Simulation summary

crystal  symmetry  case  method  remark  result
gaseous WCpH2  -  name: (cyclopentadienyl)dihydridotungsten  ωB97M-V//ωB97X-D3(BJ)  a ground state's spin is unsure  W 5d share of the orbital emptied by vertical ionization 81 %; C 2p share of the orbital emptied by vertical ionization 7 %; H 1s share of the orbital emptied by vertical ionization 7 %; root-mean-square radius of the orbital emptied by vertical ionization 1.5 Å
AlCl₃ adsorbed on Cl-terminated Ge(111), with one Cl on each top Ge atom  -  adsorbed as the whole molecule, 0.80 per square nanometre  HSE06-D3//r²SCAN+rVV10  not checked against measurements; counts from the monomer, though the vapour can be largely dimers  adsorption energy (negative if bound) -0.44 eV
the aqueous reaction H3PO4 + Ga(OH)2(AsH2)(H2O) → P(O)(OH)2(OGa(OH)2(H2O)) + AsH3  -  undissociated molecules at 1 mol/L in pure water, no explicit solvent  DLPNO-CCSD(T)/CBS//B3LYP-D4 plus ωB97M-V/SMD solvation  checked against only a few measurements  Gibbs energy of reaction at 25 °C -36.9 kJ/mol
wurtzite ZnO  P63mc  Ge on Zn's site, charge +2, no free-carrier scattering, 1e20 defects/cm³  HSE06 (partly with r²SCAN force constants) + T-matrix and Boltzmann transport  the same calculation in r2SCAN missed its lab check on dopants that give free carriers; the defect's scattering is probably a little low  mean phonon-defect scattering rate from the force-constant change alone (1.5 THz) 0.98 ns⁻¹; mean phonon-defect scattering rate from the force-constant change alone (2 THz) 3.4 ns⁻¹; mean phonon-defect scattering rate from the force-constant change alone (3 THz) 44 ns⁻¹; mean phonon-defect scattering rate from the force-constant change alone (4 THz) 60 ns⁻¹
amorphous SiO2 with 4.1 OH per nm²  -  reaction [C5H13O2Si]* + Ru(chd)(CO)3 → [C5H13O2Si]Ru(chd)(CO)2* + CO (Ru(chd)(CO)3 = tricarbonyl(1,3-cyclohexadiene)ruthenium) at a full inhibitor layer of trimethoxy(propyl)silane (bound by Si(nPr)(OMe)3 + H* → SiC5H13O2* + CH4O; 2.8 per nm²), less one molecule per cell,, 1.45 nm² cell  ωB97M-V//r²SCAN+rVV10  not checked against measurements; one patch of a glass that a learned potential made; the separated products may be too high; the slab has a lower form  reaction energy (from the separated reactants to the separated products) 0.65 eV
ZnO (P63mc) with Cd on 6.25% of the Zn sites (2.6×10²¹ cm⁻³)  -  periodic array of neutral dopants, at the undoped r2SCAN lattice, no spin-orbit coupling  LAK on r²SCAN geometries  not checked against measurements  dopant scattering potential for electrons (rms matrix element times cell volume, between states 0.60 Å⁻¹ apart and 1.05 eV from the band edge) 45 eV Å³
Ir(OH)₆²⁻ ion in water solution  -  octahedral, one unpaired electron  B3LYP-D4/C-PCM with 12 explicit outer waters  -  mean bond length from Ir to hydroxide 2.019 Å; mean number of hydrogen bonds donated to the outer waters 4.3; mean number of hydrogen bonds accepted from the outer waters 9.7
bare Cu(111) surface  -  surface Cu atom (bonded to 9 Cu, and to N of the adsorbate; 0.2 Å above the adsorbate-free surface's top heavy atom) beside intact adsorbed BuNH2, areal coverage of 1.14 per square nanometer  PBEsol ΔSCF on r²SCAN+rVV10 geometries  its lab check passed, but had no case like this  core-level Cu 2p3/2 binding energy (from the Fermi level, calibrated to one measured line) 932.53 eV; core-level Cu 2p3/2 binding-energy shift (relative to the substrate's own line) -0.28 eV
hexagonal vanadium disilicide  P6₂22  Bᵢ defect  r²SCAN + defect scattering theory  not checked against measurements; only the initial slope, as a whole at.% may add far less  residual resistivity in the dilute limit (averaged over directions) 43.2 μΩ cm per at.%; residual resistivity in the dilute limit (along a) 54.2 μΩ cm per at.%; residual resistivity in the dilute limit (along c) 21.0 μΩ cm per at.%
gas-phase dissociation TiCpMe3⁻ → TiMe3⁻ + Cp  -  -  ωB97M-V//ωB97X-D3(BJ)  not checked against measurements; a ground state's spin is unsure  dissociation energy at 0 K 3.92 eV
tetragonal Li₄RhH₅  I4/mmm  -  r2SCAN meta-GGA  -  lattice constant a 6.497 Å; lattice constant c 3.914 Å
Mo-terminated A15 Mo3Si(111) with a flat, clean surface  -  primitive surface unit cell  r2SCAN meta-GGA  -  relaxation of the top interlayer spacing (negative if it contracts) -14.7 %